Calculations on hydrogen interstitial (H_i) in amorphous In-Ga oxide with In:Ga = 1:5 (mean over samples) with HISS + transition-state theory with r2SCAN prefactors (remark: a learned potential made the glass; the activation energy is too high, to judge by measurements) yield a log10 of the effective defect diffusivity in cm²/s at 100 °C, Fermi level at the conduction band minimum, including trapping at charge -1 of -21.9. Calculations on interstitially incorporated H in amorphous In–Ga–Sn–Zn–O (atomic ratio In:Ga:Sn:Zn = 2:1:1:2) (145-atom cell, configuration 3) with HSE06 (relaxed in HSE06) + transition-state theory with r2SCAN prefactors (remark: a learned potential made the glass; the activation energy is too high, to judge by measurements on In-Ga-Zn oxides) yield a log10 of the effective defect diffusivity in cm²/s at 100 °C, Fermi level at the conduction band minimum, including trapping at charge -1 of -15.0, a log10 of the effective defect diffusivity in cm²/s at 200 °C, Fermi level at the conduction band minimum, including trapping at charge -1 of -12.1, a log10 of the effective defect diffusivity in cm²/s at 300 °C, Fermi level at the conduction band minimum, including trapping at charge -1 of -10.3 and a log10 of the effective defect diffusivity in cm²/s at 400 °C, Fermi level at the conduction band minimum, including trapping at charge -1 of -9.0.